Simulation summary

triclinic Cu3Nb2O8 [P-1, #2], Lu-on-Nb substitution, 1 in 4 by r2SCAN (remark: not the ground state; doubtful: two programs disagree under PBEsol) → net μ_spin per cell 4 Bohr magnetons
cubic Sr2ZrMnO6 [Fm-3m, #225], K-on-Sr substitution, 1 in 8 by PBEsol (remark: not the ground state) → net μ_spin per cell 11 Bohr magnetons, maximum spin magnetic moment on a single atom 2.282 Bohr magnetons
monoclinic magnesium pyrovanadate [C2/c, #15], Au-on-Mg substitution, 1 in 8 by PBEsol+U → net μ_spin per cell 1 Bohr magnetons, maximum spin magnetic moment on a single atom 0.439 Bohr magnetons
orthorhombic GaAl3P3As [Amm2, #38], neutral antisite Ga on the As sublattice, 32-atom cell by TM (remark: doubtful: the moment doesn't fit the electron count, so bands are partly filled on this k-mesh) → net μ_spin per cell 1.333 Bohr magnetons, maximum spin magnetic moment on a single atom 0.239 Bohr magnetons
Ba7Sb4O [C2/m], neutral Ba vacancy (site 4 of 4), 36-atom cell by r2SCAN → net μ_spin per cell 2 Bohr magnetons, maximum spin magnetic moment on a single atom 0.293 Bohr magnetons
hexagonal La3NiAlS7 [P6_3, #173], As-on-S substitution (site 3 of 3), 1 in 28 by r2SCAN (remark: not the ground state) → net μ_spin per cell 7 Bohr magnetons, maximum spin magnetic moment on a single atom 1.418 Bohr magnetons
monoclinic AgNCO [P2_1/m, #11], Pb-on-Ag substitution, 1 in 8 by r2SCAN+rVV10 → net μ_spin per cell 1 Bohr magnetons, maximum spin magnetic moment on a single atom 0.180 Bohr magnetons
Sr2MnZnO2S2 [Cm], neutral Mn vacancy, 32-atom cell by PBEsol (remark: doubtful: the moment doesn't fit the electron count, so bands are partly filled on this k-mesh) → net μ_spin per cell 3.914 Bohr magnetons, maximum spin magnetic moment on a single atom 3.023 Bohr magnetons
cubic ordered CsCl0.75Br0.25 [Pm-3m, #221], neutral Cl vacancy, 32-atom cell by LDA (remark: doubtful: the moment doesn't fit the electron count, so bands are partly filled on this k-mesh) → net μ_spin per cell 0.750 Bohr magnetons, maximum spin magnetic moment on a single atom 0.083 Bohr magnetons
hexagonal dilithium peroxide [P6_3/mmc, #194], Co-on-Li substitution (site 1 of 2), 1 in 36 by r2SCAN → net μ_spin per cell 2 Bohr magnetons, maximum spin magnetic moment on a single atom 1.919 Bohr magnetons
cubic TiPdGe [F-43m, #216], neutral Ge vacancy, 48-atom cell by PBEsol → net μ_spin per cell 2 Bohr magnetons, maximum spin magnetic moment on a single atom 0.231 Bohr magnetons
triclinic NaBH3 [P-1, #2], neutral H vacancy (site 3 of 3), 60-atom cell by r2SCAN → net μ_spin per cell 1 Bohr magnetons, maximum spin magnetic moment on a single atom 0.115 Bohr magnetons
rhombohedral SrNi4O8 [R-3m, #166], Mg-on-Ni substitution (site 1 of 2), 25% Mg by HSE03 → net μ_spin per cell 0.000 Bohr magnetons, maximum spin magnetic moment on a single atom 0.000 Bohr magnetons
hexagonal YHBrI [P-6m2, #187], Hf-on-Y substitution (site 2 of 2), 1 in 8 by LDA (remark: doubtful) → net μ_spin per cell 0.000 Bohr magnetons, maximum spin magnetic moment on a single atom 0.000 Bohr magnetons
monoclinic lanthanum orthoniobate, vanadium-on-La substitution, 1 in 4 by r2SCAN → net μ_spin per cell 2 Bohr magnetons
Ca6Si2O [P21/c], Ti substituting for Ca (site 1 of 3), 1 in 24 by r2SCAN+D3(BJ)-ATM → net μ_spin per cell 2 Bohr magnetons, maximum spin magnetic moment on a single atom 1.379 Bohr magnetons
HgZn5S6 [P3m1], Cl substituting for S (site 5 of 6), 1 in 24 by r2SCAN (remark: doubtful: the moment doesn't fit the electron count, so bands are partly filled on this k-mesh) → net μ_spin per cell 0.555 Bohr magnetons, maximum spin magnetic moment on a single atom 0.028 Bohr magnetons
rhombohedral LiScPb2O6 [R3, #146], In-on-Pb substitution (site 1 of 2), 7.14% In by HSE06 → net μ_spin per cell 1 Bohr magnetons, maximum spin magnetic moment on a single atom 0.196 Bohr magnetons
cubic YMn7O12 [Im-3, #204], Pb-on-Mn substitution (4-fold site), 1 in 14 by r2SCAN (remark: not the ground state; doubtful) → net μ_spin per cell 51 Bohr magnetons
rhombohedral PbAl2ZrO6 [R3, #146], neutral antisite Zr on the Al sublattice (site 1 of 2), 70-atom cell by r2SCAN+rVV10 → net μ_spin per cell 1 Bohr magnetons, maximum spin magnetic moment on a single atom 0.181 Bohr magnetons
Li2O [Fm-3m], Ir substituting for Li, 1 in 32 by r2SCAN → net μ_spin per cell 2 Bohr magnetons
W2Mo2SSe7 [P3m1], Fe substituting for W (site 2 of 2), 1 in 6 by r2SCAN+rVV10 → net μ_spin per cell 2 Bohr magnetons, maximum spin magnetic moment on a single atom 2.901 Bohr magnetons
rhombohedral Ca4PdO6 [R-3c, #167], La-on-Ca substitution (6-fold site), 1 in 16 by PBEsol → net μ_spin per cell 1 Bohr magnetons, maximum spin magnetic moment on a single atom 0.211 Bohr magnetons
cubic HfCo4Ag [F-43m, #216], Rh-on-Co substitution, 1 in 16 by HISS (remark: doubtful) → net μ_spin per cell 26.4 Bohr magnetons
zinc orthosilicate-V, Nb-on-Si substitution, 1 in 4 by LDA (remark: doubtful: the moment doesn't fit the electron count, so bands are partly filled on this k-mesh) → net μ_spin per cell 0.774 Bohr magnetons, maximum spin magnetic moment on a single atom 0.477 Bohr magnetons
monoclinic Mg2MnO3 [C2/m, #12], Li-on-Mg substitution, 1 in 8 by PBEsol → net μ_spin per cell 1 Bohr magnetons, maximum spin magnetic moment on a single atom 4.144 Bohr magnetons
trigonal RbGeVCl6 [P312, #149], neutral Cl self-interstitial, 27-atom cell by PBEsol → net μ_spin per cell 5 Bohr magnetons, maximum spin magnetic moment on a single atom 1.573 Bohr magnetons
rhombohedral Sr4IrO6 [R-3c, #167], Rh-on-Ir substitution, 1 in 4 by rev-vdW-DF2 → net μ_spin per cell 4.001 Bohr magnetons, maximum spin magnetic moment on a single atom 0.750 Bohr magnetons
monoclinic Ca2HgBr6 [C2/m, #12], neutral Ca vacancy, 27-atom cell by r2SCAN+D4 → net μ_spin per cell 2 Bohr magnetons, maximum spin magnetic moment on a single atom 0.337 Bohr magnetons
tetragonal Cd2OS [I-42d, #122], P-on-S substitution, 12.5% P by WC → net μ_spin per cell 1.002 Bohr magnetons, maximum spin magnetic moment on a single atom 0.459 Bohr magnetons
monoclinic Rb3KZn2Ge2 [Pm, #6], Ba-on-Rb substitution (site 3 of 3), 1 in 12 by r2SCAN+rVV10 (remark: doubtful) → net μ_spin per cell 0.000 Bohr magnetons, maximum spin magnetic moment on a single atom 0.000 Bohr magnetons
monoclinic ordered SrS0.25Se0.75 [P2/c, #13], neutral Sr vacancy (next to 2 S and 4 Se), 32-atom cell by BEEF-vdW (remark: doubtful: the moment doesn't fit the electron count, so bands are partly filled on this k-mesh) → net μ_spin per cell 1.645 Bohr magnetons, maximum spin magnetic moment on a single atom 0.182 Bohr magnetons